First-principles data

Calculations on Cu2NiSiO4 [P2/m] (-1.6% uniaxial strain along [001]) with PBE0 yield a frequency of the lowest Γ-point optical mode (negative values denote imaginary frequencies) of 107.7 cm^-1.

Calculations on ordered Mg0.5Zn0.5O [P4/mmm] (-3% [110] uniaxial strain) with PET-MAD-S 1.6 (machine-learned potential) yield a volume per atom of 9.4 A^3/atom.

With SevenNet-0 (machine-learned potential), we obtain for Cu4PdSr [F-43m] a volume per atom of 15.7 A^3/atom.

With DFT (r2SCAN), we obtain for LuSi2NbO8 [I-4m2] an elastic stiffness coefficient c33 of 493.6 GPa, an elastic stiffness coefficient c44 of 101.9 GPa, a Poisson's ratio (Voigt–Reuss–Hill average) of 0.295, a polycrystalline longitudinal sound velocity of 7.924 km/s, a vt (polycrystal) of 4.272 km/s and a Debye temperature from elastic wave velocities of 640.8 K.

With DFT (r2SCAN), we obtain for Mg4SrRb [F-43m] an enthalpy of formation of 0.08 eV/atom.

With GFN1-xTB (tight binding), we obtain for Sn4Si3C [P3m1] (under biaxial strain of +1.5% in the (0001) plane) (remark: without LO-TO splitting) a top zone-centre optical mode of 543 cm^-1.

Calculations on MgPd2In3 [P6/mmm] with DFT (PBEsol) (remark: without LO-TO splitting) yield a top zone-centre optical mode of 244 cm^-1.

With hybrid DFT (HSE06), we obtain for TiRh2 [Cmmm] (+1% biaxial strain in the (001) plane, other dimensions held) a frequency of the lowest Γ-point optical mode (negative values denote imaginary frequencies) of 91.00 cm^-1.

With OFR2, we obtain for ordered ZrTe0.5S0.5 [Pmc2_1] a volume per atom of 22.0 A^3/atom.

Calculations on Al4GdY [F-43m] with DFT (r2SCAN) (remark: without LO-TO splitting) yield a top zone-centre optical mode of 387 cm^-1.

With PET-OMAD-S (machine-learned potential), we obtain for VZr2B4 [Immm] (under biaxial strain of -2.4% in the (001) plane) (remark: without LO-TO splitting) a top zone-centre optical mode of 895 cm^-1.

Calculations on AgCsSe [P4/nmm] with hybrid DFT (HSE06) yield an enthalpy of formation of -0.76 eV/atom.

Calculations on Rb4TeSeS4 [Cm] with WC yield an electron effective mass m* of 0.60 mₑ.

With hybrid DFT (HSE06), we obtain for Zn2MgSrH7F [Amm2] a calculated band gap of 1.58 eV.

With DFT (r2SCAN), we obtain for ordered ZnSe0.5Te0.5 [R3m] an energy difference ΔE with respect to the P3m1 phase of -5.00 meV atom⁻¹.

Calculations on ordered NbAs0.5P0.5 [Pc] with r2SCAN+D3(BJ) yield a calculated band gap of 0.00 eV.

Calculations on HfNbN [Pmn21] with SOGGA yield an enthalpy of formation of -1.28 eV/atom.

Calculations on AlRuSc2 [P4/mmm] (at 1.5 GPa) with DFT (r2SCAN) yield a frequency of the lowest Γ-point optical mode (negative values denote imaginary frequencies) of 164.6 cm^-1.

Calculations on CdHgZn2Se4 [Cm] (-2% uniaxial strain along [100]) with hybrid DFT (HSE06) yield a frequency of the lowest Γ-point optical mode (negative values denote imaginary frequencies) of 28.40 cm^-1.

With PET-MAD-S 1.6 (machine-learned potential), we obtain for SnSi3CGe3 [Pmm2] an enthalpy of formation of 0.18 eV/atom.

With r2SCAN+rVV10, we obtain for Fe2SrSiP [I4mm] an enthalpy of formation of -0.47 eV/atom.

With r2SCAN+D4, we obtain for BaSrAl4O8 [P-31m] an average high-frequency dielectric constant of 2.931, a n_avg (long-wavelength limit, mean over directions) of 1.712 and an optical anisotropy Δn (ne − no) of -0.025.

With DFT (PBEsol), we obtain for Si4S7O [P1] an enthalpy of formation of -0.85 eV/atom.

With PET-MAD-S 1.6+D3(BJ) (machine-learned potential), we obtain for ordered Sc0.5In0.5N [R3m] a B0 of 139 GPa.

Calculations on wurtzite CdS [P63mc] (-1.5% uniaxial strain along [1-100]) with DFT-LDA yield a calculated minimum direct energy gap of 0.809 eV. In experiments on unstrained CdS (P63mc), the band gap is 2.4 eV (bulk).

With GAM, we obtain for WMo [Cmmm] a volume per atom of 15.8 A^3/atom.

With vdW-DF3-opt1, we obtain for InK3Cl6 [R-3] an electron effective mass m* of 0.68 mₑ.

With hybrid DFT (HSE06), we obtain for Ti2SrCa2O7 [I4/mmm] (lattice fixed to that of Ca2SrHf2O7) a calculated minimum direct energy gap of 3.462 eV.

Calculations on ordered LiVSe0.5S2.5 [P1] with DFT (r2SCAN) (remark: doubtful) yield an electron effective mass m* of 1.56 mₑ.

Calculations on Mg7SrO8 [P3m1] with BEEF-vdW yield an electron effective mass m* of 0.35 mₑ.

With HSEsol+SOC, we obtain for Cu2TlCsBr2Cl2 [C2] a calculated band gap of 3.54 eV.

Calculations on BaCaZn2In2 [P-3m1] with DFT (PBEsol) yield a N(E) within ~0.2 eV of EF of 0.429 states/eV per atom, a Voigt–Reuss–Hill shear modulus of 29.40 GPa, an E_Hill of 71.45 GPa, an elastic stiffness coefficient c11 of 102.8 GPa, an elastic stiffness coefficient c12 of 25.19 GPa and an elastic stiffness coefficient c13 of 17.98 GPa.